Simulation summary

| Formula | Space group | Method | Formation energy per atom [eV atom⁻¹] | experimental value |
|---|---|---|---|---|
| Sr2CuO4 | I4/mmm, #139 | r²SCAN | -2.02 | - |
| HoTiGe | P4/nmm, #129 | r²SCAN | -0.81 | - |
| calcium nitride bromide | R-3m, #166 | r²SCAN | -1.64 | - |
| Ba10Gd3Y2Cu15O35 | Pmmm, #47 | r²SCAN | -2.04 | - |
| Ta3Mn7FeAl | P3m1, #156 | r²SCAN | -0.06 | - |
| chalcopyrite magnesium silicon phosphide | - | LAK | -0.54 | - |
| Sr2(CN2)F2 | P-3m1, #164 | r2SCAN+rVV10 | -2.41 | - |
| Mg2Co5B4 | Fmmm, #69 | r²SCAN | -0.19 | - |
| magnesium hexafluorogermanate | R-3, #148 | r²SCAN | -3.14 | - |
| KBaAlH6 | F-43m | r²SCAN | -0.46 | - |
| silver diphosphide | P21/c, #14 | HSE06 | -0.07 | formation enthalpy = -10.7 kcal/mol, or -0.155 eV/atom (298 K) |
| Li2VF6 | P42/mnm, #136 | HSE06 | -3.14 | - |
| ScNbSi | Pnma | r²SCAN | -0.64 | - |
| magnesium orthovanadate | Cmce, #64 | r²SCAN | -2.84 | - |
| covellite CuS | P63/mmc | r²SCAN | -0.28 | formation enthalpy = -53 kJ/mol, or -0.275 eV/atom (hexagonal) |
| Gd2Ge2O7 | P1 | r²SCAN | -2.77 | - |